Be2GeSiN4 in Pmc21 | DFT-r2SCAN | magnetization M 0.00 μB/atom
NiSi2 in Fm-3m, (111) surface | DFT-r2SCAN (remark: on (111), next to Si) | dissociative adsorption barrier of gas-phase H2 (r2SCAN) 1 eV | r²SCAN transition state energy for dissociative chemisorption of H2 1.00 eV | r2SCAN dissociative adsorption energy of H2 (adjacent fragments) -0.55 eV
ZnV3O8 in Iba2, #45 | r2SCAN+U | shear modulus 46 GPa | Young modulus 122 GPa
ScInO3 in R-3 | DFT-HSE06 | mean atomic volume 12.2 Å^3/atom
SrZn4Se5 in P2_13, #198 | DFT-HSE06 | calculated minimum direct band gap 2.47 eV
Y15ThN16 in Im-3m | DFT-r2SCAN | calculated energy band gap 0.00 eV
RbInTe2 (001) in C2/c, #15 | r2SCAN+rVV10 | γ_surf 0.22 J/m^2
Cs2Zr27Bi18N18 in P-6m2, #187 | DFT-r2SCAN | incompressibility 44 GPa
WTeS in P6_3mc, #186, elements: S and W | DFT-r2SCAN (remark: another defect is cheaper) | lowest S–W antisite pair formation energy 10.09 eV
BaSr2VO5 in I4/mcm, #140 | DFT-r2SCAN | mean atomic volume 15.6 Å^3/atom
orthorhombic lanthanum orthoferrite in Pnma, #62 | r2SCAN+U | shear modulus 85 GPa | Young modulus 219 GPa; vs observed: Young's modulus = 213 GPa (ceramic)
AgAu2V3O12 in C2/c, #15 | DFT-r2SCAN | theoretical density 5.08 g/cc | energy relative to the most stable decomposition products 77 meV/atom | cohesive energy Ec 4.66 eV/atom
Ba5Hg3O (100) in I4/mcm, #140 | DFT-r2SCAN (remark: on (100), N next to Ba, H to Ba and Hg) | dissociative adsorption barrier of gas-phase NH3 (r2SCAN) 0.35 eV | r²SCAN transition state energy for dissociative chemisorption of NH3 0.35 eV
Mg2Pd6Si in Fm-3m, #225 | DFT-r2SCAN | E_f -0.58 eV/atom
WAl3 in C2/m, #12 | DFT-r2SCAN | E_f -0.17 eV/atom
WTeSe in P6_3mc, #186 | G₀W₀@r2SCAN (with r2SCAN's spin-orbit coupling added) | calculated minimum direct band gap (G0W0+SOC) 1.40 eV | smallest vertical gap minus band gap by single-shot GW including spin-orbit effects 0.31 eV
SrCa3Lu8O16 in Pm, #6 | an estimate of Ce³⁺'s light (r2SCAN+U ΔSCF and a learned potential's force constants, scaled to measurement) | predicted energy of the 5d–4f luminescence of Ce³⁺ 2.48 eV
ZnNi6O8 in Fm-3m, #225 | DFT-r2SCAN | shear modulus 25 GPa | Young modulus 72 GPa
Bi8W7Se8S18 in P3, #143, no spin | r2SCAN+rVV10 | theoretical density 6.98 g/cc | cohesive energy Ec 4.46 eV/atom
BeSnAs2 in Pna21 | r2SCAN+rVV10 | E_f -0.25 eV/atom
Rb2Na12Sr3Te10 in R-3m, #166 | vdW-DF-cx | theoretical density 3.51 g/cc
Ba3Y2Ge3O12 in Ia-3d, #230 | DFT-HSE06 | calculated energy band gap 4.52 eV
CaWN2 in P21/m | DFT-r2SCAN | mean atomic volume 11.5 Å^3/atom
trizirconium tetranitride (Zr3N4) in Cmmm, #65 | DFT-r2SCAN | theoretical density 5.80 g/cc | energy relative to the most stable decomposition products 228 meV/atom | cohesive energy Ec 6.75 eV/atom | total density of states (TDOS) at EF 0.20 per eV per atom; vs observed: Zr3N4 (phase not stated): density = 5.9 g/cm³